Computed values

Task: estimate the DFT (LDA) result for GaAl2N2As (P1, triclinic).
Answer: density of states within about 0.4 eV of the Fermi level 0.066 states/eV per atom

Q: What does DFT-r2SCAN give for perovskite GdVO3 (100) (t_film = 8.4 Å) (remark: not the ground state)?
A: The magnetic moment is 1.80 μB/atom.

Q: What does PBEsol+SOC give for MgCdTe2 (P4/mmm)?
A: The density of states within about 0.4 eV of the Fermi level is 0.351 states/eV per atom and the energy of mixing from CdTe and MgTe in the Fm-3m structure is 11.08 meV/atom.

Q: What does rVV10 give for a 2D sheet of Zr2PS2 (R-3m, rhombohedral) (layer count 1)?
A: The theoretical band gap is 0.00 eV.

Q: What does DFT-PBEsol give for CaLaCo4As4 (101) (P4/mmm, tetragonal) (t_film = 14.8 Å)?
A: The mean distance to the nearest neighbour is 2.413 Å, the distance between the film's outermost nuclei is 13.91 Å and the shortest distance between two atoms is 2.194 Å.

Task: estimate the DFT-PBEsol result for antimony replacing tellurium (SbTe) in Sr2OTe (Cmcm, orthorhombic) (1 of 8 replaced).
Answer: substitution energy 2.12 eV

Q: What does EAM (force field) give for Fe3Co2PtNi6 (Pm, monoclinic) (remark: doubtful: it relaxed to a cell whose proportions differ from the given one's by over 8%)?
A: The bulk modulus is 171 GPa.

Q: What does vdW-DF-cx give for ordered Sn0.125Si0.875 (P2/m, monoclinic)?
A: The theoretical widest gap near the Fermi level is 0.246 eV and the theoretical gap between filled and empty levels is 0.246 eV.